* CsAuS2 [P4/mbm, #127]: r2SCAN+rVV10 density-of-states mass of conduction electrons 2.2 mₑ, effective density of states at the conduction band edge at 300 K 8.4e+19 per cm³, gap to the next-higher conduction band 0.00 eV, hole effective mass m_p* 1.2 mₑ, hole DOS effective mass 2.1 mₑ, N_v at 300 K 7.4e+19 per cm³
* LiFeGeO4 [Imma, #74]: r2SCAN+U density-of-states mass of conduction electrons 4.3 mₑ, effective density of states at the conduction band edge at 300 K 2.2e+20 per cm³, energy distance to the next-lowest conduction band with the same spin orientation 0.28 eV, hole effective mass m_p* 2.4 mₑ, hole DOS effective mass 6.2 mₑ, N_v at 300 K 3.9e+20 per cm³
* AgHgBrF2 [P21/m, #11]: r2SCAN+rVV10 density-of-states mass of conduction electrons 0.33 mₑ, effective density of states at the conduction band edge at 300 K 4.8e+18 per cm³, gap to the next-higher conduction band 1.95 eV, hole effective mass m_p* 3.4 mₑ, hole DOS effective mass 8.5 mₑ, N_v at 300 K 6.2e+20 per cm³
* LaInS3 [P21/m]: r2SCAN meta-GGA density-of-states mass of conduction electrons 0.69 mₑ, effective density of states at the conduction band edge at 300 K 1.4e+19 per cm³, gap to the next-higher conduction band 0.77 eV, hole effective mass m_p* 0.98 mₑ, hole DOS effective mass 1.7 mₑ, N_v at 300 K 5.5e+19 per cm³
* C8H9NO9Zn [P-1]: r2SCAN+rVV10 density-of-states mass of conduction electrons 10 mₑ, effective density of states at the conduction band edge at 300 K 8.2e+20 per cm³, gap to the next-higher conduction band 0.02 eV, hole effective mass m_p* 12 mₑ, hole DOS effective mass 13 mₑ, N_v at 300 K 1.1e+21 per cm³
* Ca4Te3Br2 [C2/m]: r2SCAN+rVV10 density-of-states mass of conduction electrons 0.83 mₑ, effective density of states at the conduction band edge at 300 K 1.9e+19 per cm³, gap to the next-higher conduction band 0.76 eV, hole effective mass m_p* 0.77 mₑ, hole DOS effective mass 1.2 mₑ, N_v at 300 K 3.3e+19 per cm³
* Ca3SbP [Cmcm, #63]: r2SCAN+rVV10 density-of-states mass of conduction electrons 0.53 mₑ, effective density of states at the conduction band edge at 300 K 9.7e+18 per cm³, gap to the next-higher conduction band 0.87 eV, hole effective mass m_p* 0.51 mₑ, hole DOS effective mass 2.8 mₑ, N_v at 300 K 1.2e+20 per cm³
* TiCl4·5H2O [C2/c, #15]: r2SCAN+rVV10 density-of-states mass of conduction electrons 5.6 mₑ, effective density of states at the conduction band edge at 300 K 3.4e+20 per cm³, gap to the next-higher conduction band 0.00 eV, hole effective mass m_p* 11 mₑ, hole DOS effective mass 13 mₑ, N_v at 300 K 1.2e+21 per cm³
* Na3TlPu2Se6 [C2/m]: r2SCAN+rVV10 density-of-states mass of conduction electrons 10 mₑ, effective density of states at the conduction band edge at 300 K 8e+20 per cm³, energy distance to the next-lowest conduction band with the same spin orientation 0.00 eV, hole effective mass m_p* 3.2 mₑ, hole DOS effective mass 5.4 mₑ, N_v at 300 K 3.1e+20 per cm³
* LFP [Pnma, #62]: r2SCAN+U density-of-states mass of conduction electrons 24 mₑ, effective density of states at the conduction band edge at 300 K 3e+21 per cm³, energy distance to the next-lowest conduction band with the same spin orientation 0.00 eV, hole effective mass m_p* 39 mₑ, hole DOS effective mass 23 mₑ, N_v at 300 K 2.8e+21 per cm³
* GaHCl2 [C2/c, #15]: r2SCAN+rVV10 density-of-states mass of conduction electrons 3.1 mₑ, effective density of states at the conduction band edge at 300 K 1.4e+20 per cm³, gap to the next-higher conduction band 0.03 eV, hole effective mass m_p* 5.4 mₑ, hole DOS effective mass 8.7 mₑ, N_v at 300 K 6.4e+20 per cm³
* Na4Sc3NpSe8 [R-3m, #166]: r2SCAN meta-GGA density-of-states mass of conduction electrons 1.4 mₑ, effective density of states at the conduction band edge at 300 K 4.3e+19 per cm³, energy distance to the next-lowest conduction band with the same spin orientation 0.00 eV, hole effective mass m_p* 1.6 mₑ, hole DOS effective mass 5.0 mₑ, N_v at 300 K 2.8e+20 per cm³
* K5CrCl8 [Cmmm, #65]: r2SCAN+U+rVV10 density-of-states mass of conduction electrons 8.0 mₑ, effective density of states at the conduction band edge at 300 K 5.6e+20 per cm³, energy distance to the next-lowest conduction band with the same spin orientation 0.06 eV, ΔE from CBM to opposite-spin CBM 1.43 eV, hole effective mass m_p* 18 mₑ, hole DOS effective mass 9.7 mₑ
* Ce2TeS2 [P-3m1, #164]: r2SCAN+rVV10 density-of-states mass of conduction electrons 6.2 mₑ, effective density of states at the conduction band edge at 300 K 3.9e+20 per cm³, energy distance to the next-lowest conduction band with the same spin orientation 0.11 eV, hole effective mass m_p* 4.9 mₑ, hole DOS effective mass 3.2 mₑ, N_v at 300 K 1.4e+20 per cm³
* FrTi2Cl7 [P21/m, #11]: r2SCAN+U+rVV10 density-of-states mass of conduction electrons 13 mₑ, effective density of states at the conduction band edge at 300 K 1.1e+21 per cm³, energy distance to the next-lowest conduction band with the same spin orientation 0.10 eV, hole DOS effective mass 26 mₑ, N_v at 300 K 3.4e+21 per cm³, splitting between the top valence band and the next same-spin band 0.01 eV
* LuWO4 [I41/a]: r2SCAN+U density-of-states mass of conduction electrons 7.2 mₑ, effective density of states at the conduction band edge at 300 K 4.9e+20 per cm³, energy distance to the next-lowest conduction band with the same spin orientation 0.00 eV, hole effective mass m_p* 3.1 mₑ, hole DOS effective mass 3.9 mₑ, N_v at 300 K 1.9e+20 per cm³